Simulation summary

Compound  Space group  System  Method  Remark  Result
MgAl2O4  Cmcm  Zn substituting for Mg, 1 in 6  HSE06  -  calculated widest band gap in the vicinity of the Fermi level 6.700 eV; calculated energy separation between the highest filled and lowest empty states 6.700 eV
Sn4GeTe5  C2/m, monoclinic  -  N12  -  calculated energy separation between the highest filled and lowest empty states 0.060 eV
GaAl3Mg2S4Se4  P1, triclinic  -  PET-OMAD-S (machine-learned potential)  -  Voigt–Reuss–Hill shear modulus 19.83 GPa; polycrystalline Young's modulus (Hill) 50.60 GPa; frequency of the highest optical mode at Γ in the computed cell 432.4 cm-1; ΔE_mix vs. P1 MgGa2S2Se2 and P1 MgAl2S2Se2 1.102 meV atom⁻¹; Hill-averaged Poisson ratio 0.276; polycrystalline longitudinal sound velocity 4.426 km s⁻¹
RbBeI3  C2/m  neutral I vacancy (3-fold site), 30-atom cell  HSE06  -  calculated widest band gap in the vicinity of the Fermi level 2.123 eV; calculated energy separation between the highest filled and lowest empty states 2.123 eV; net magnetic moment of the simulation cell (spin only) 1 μ_B; highest spin magnetic moment among all atomic sites 0.213 μ_B
In2Ag7Au3  P3m1, trigonal  -  HSE12s  -  average DOS within approximately ±0.4 eV of the Fermi level 0.279 states/eV per atom
Mg2Ca6N  Fm-3m, cubic  (111) slab, d_slab = 17.7 Å  HSE06  -  average DOS within approximately ±0.2 eV of the Fermi level 0.641 states/eV per atom
Ga2Au4Y3  C2/m, monoclinic  -  OFR2  doubtful: it includes the strain energy of another functional's geometry  enthalpy of formation -0.9 eV/atom
Cd5SSeTe3  R3m  (11-20) surface, 6.7 Å film  PBEsol  -  electron affinity 4.0 eV
VCa6O8  Fm-3m, cubic  -  BLYP  -  calculated VBM–CBM gap 0.0 eV
MnCo2  Cmcm  -  PBEsol+DMFT  -  largest lasting magnetic moment of any d shell in the paramagnetic regime 0.517 μ_B; largest equal-time local magnetic moment of any d shell 2.144 μ_B; quasiparticle mass renormalization 1.590
TaTi3  Imm2, orthorhombic  (100) slab, d_slab = 4.2 Å  r2SCAN  -  specific surface energy 2.1 J m⁻²
RhRbCs3O4  Cm, monoclinic  -  PBEsol  -  enthalpy of formation -1.2 eV/atom
Pd2MnO6  P-31m, trigonal  -  r2SCAN  -  hole conductivity effective mass (directional harmonic mean) 3.063 m0; highest spin magnetic moment among all atomic sites 2.875 μ_B
Cu2Pt2Co  R-3m, rhombohedral  -  r2SCAN  -  enthalpy of formation -0.1 eV/atom
BaLiP  P63/mmc, hexagonal  (11-20) slab, d_slab = 6.7 Å  PBEsol  -  electron affinity 2.8 eV
HfZr5N5  P-1  Mo substituting for Zr (site 3 of 3), 1 in 15  r2SCAN  -  average DOS within approximately ±0.4 eV of the Fermi level 0.370 states/eV per atom